Computed values

rhombohedral CrLi2Se2Br in R-3m by r2SCAN+rVV10 -> ΔH_f -1.32 eV/atom